compound, symmetry, case, method, result
KH4C2PO6, P21, -, DFT (r2SCAN), m_e* at 9° from the ab-plane normal 5.5 m_0; conduction-band effective mass at 9° from the a axis 24 m_0; electron effective mass m_e* along the b direction 28 m_0
HfZn2Ga2, Cmcm, -, DFT (r2SCAN), "lightness (L*) 78; a* (CIELAB colour) 1; CIELAB b* (+ yellow, − blue) 0.00; metric chroma C*_ab 1"
Bi2SbTe3, P-3m1, -, r2SCAN+rVV10, n(Bi 6s) per atom summed over filled states 2.0; centre of gravity of the occupied Bi 6s states with respect to the Fermi energy -11.57 eV; n(Bi 6p) per atom summed over filled states 2.6; n(Sb 5s) per atom summed over filled states 1.8; centre of gravity of the occupied Sb 5s states with respect to the Fermi energy -9.29 eV; n(Sb 5p) per atom summed over filled states 3.1
trirutile-type lithium hexafluoromolybdate(IV), -, -, r2SCAN+U shifted to the HSE06 gap, ordinary refractive index at 589 nm 1.59; c-axis refractive index at 589 nm 1.63
ZrTaB4, #191, -, DFT (r2SCAN), n(Zr 4d) per atom summed over filled states 3.0; centre of gravity of the occupied Zr 4d states with respect to the Fermi energy -4.22 eV; n(Ta 5d) per atom summed over filled states 3.9; centre of gravity of the occupied Ta 5d states with respect to the Fermi energy -4.95 eV; n(B 2p) per atom summed over filled states 2.5; centre of gravity of the occupied B 2p states with respect to the Fermi energy -6.02 eV
barium carbonate, #12, -, DFT (r2SCAN), electric field gradient V_zz at C 3.05 ×10²¹ V/m²; EFG asymmetry (C) 0.08
MgCo3P8O24, #5, -, r2SCAN+U, ΔH_f -2.3 eV/atom
cesium hexafluoroarsenate, #148, -, DFT (r2SCAN), calculated E_g^dir 6.80 eV
Tl4SeIF, #11, -, r2SCAN+rVV10, ΔH_f -0.9 eV/atom
Pt8In2Bi, #123, -, DFT (r2SCAN), ΔH_f -0.3 eV/atom
Sc5Pt4Si6, #71, -, DFT (r2SCAN), elastic tensor component C11 239 GPa; elastic tensor component C12 123 GPa; elastic tensor component C13 69.8 GPa; elastic tensor component C22 306 GPa; elastic tensor component C23 94.1 GPa; elastic tensor component C33 223 GPa
ordered CdTe0.5Se0.5, #160, -, r2SCAN+rVV10, Pugh's ratio B/G 3.41; longitudinal acoustic velocity 3.40 km/s; shear wave velocity 1.56 km/s; average acoustic velocity 1.76 km/s; Debye temperature θ_D 166 K; minimum lattice thermal conductivity κ_min 0.36 W/m-K
Sr2Ir4InGe3, #115, 193Ir Mössbauer spectrum, DFT (r2SCAN), average isomer shift relative to Ir metal 0.09 mm/s
CaLa6Te8, Fm-3m, -, r2SCAN+rVV10, shear modulus of elasticity 26.1 GPa; modulus of elasticity 66.9 GPa; Poisson ratio 0.28; mass density 5.89 g cm⁻³; B 51.4 GPa; universal anisotropy index A^U 2.9
Fe3PdP8, #10, -, DFT (r2SCAN), "plasma frequency ω_p 2.30 eV; v_F,rms 4.80 ×10⁵ m/s; electrical resistivity times electron MFP 45.6 ×10⁻¹⁶ Ω m²; smallest principal plasma frequency 1.00 eV; max. plasma freq. 3.39 eV; product of bulk resistivity and mean free path (ρ_0λ) along the optimal axis 21.1 ×10⁻¹⁶ Ω m²"
SrPdGa4, #51, -, DFT (r2SCAN), mean net atomic charge of Sr from Bader analysis 1.35 e; mean net atomic charge of Pd from Bader analysis -1.00 e; mean net atomic charge of Ga from Bader analysis -0.09 e